CaMn2Sn2 (space group I4/mmm, No. 139)
functional: PBEsol
remark: not the ground state
E_form: -0.06 eV atom⁻¹

Ba2ScBiNb2O9 (space group Cmmm, No. 65)
functional: r2SCAN
R(589 nm): 3.943 %
refractive index at 589 nm: 1.451
optical constant k at λ = 589 nm: 0.188
refractive index at 193 nm: 1.808
optical constant k at λ = 193 nm: 1.259

rock-salt neptunium monosulfide
functional: LDA
magnetic moment per atom: 1.84 μB/atom

TiMo (space group Fd-3m, No. 227)
functional: rev-vdW-DF2
incompressibility: 183 GPa

AuP3O8 (space group C2/m, No. 12)
functional: TPSS
V/N: 13.9 Å^3/atom

InAlS3 (space group P63/mmc, No. 194), (10-10) plane strained biaxially by +1%
functional: HSE06@PBE
computed lowest direct band-gap energy E_dir: 2.135 eV

LaNiO2 (space group P4/mmm), at 5 GPa
functional: PBEsol
magnetic moment per atom: 0.03 μB/atom

Y2AsP (space group P4/mmm, No. 123)
functional: PBEsol
V/N: 22.9 Å^3/atom

magnesium tetraboride (MgB4) (space group Pnma, No. 62), ε_biax = +2.4% in the (100) plane, all other strains zero
functional: HSE06
computed energy gap: 0.66 eV

Ba2SrMoO6 (space group Fm-3m, No. 225)
functional: LDA
incompressibility: 125 GPa

AsSb (space group P63mc, No. 186)
functional: HSE06+D3(BJ)
remark: doubtful: it includes the strain energy of another functional's geometry
total-energy difference E − E_C2/m: 294.4 meV atom⁻¹

Rh3Zn2Sb (space group P-3m1), -1.6% uniaxial strain along [11-20]
functional: r2SCAN
a-axis length: 4.387 Å
unit-cell edge length c: 5.335 Å
theoretical density: 10.68 g/cm³
mean nearest-neighbour distance: 2.595 Å
smallest first-neighbour distance of antimony: 2.646 Å
maximum first-shell Sb–neighbour separation r_max: 2.667 Å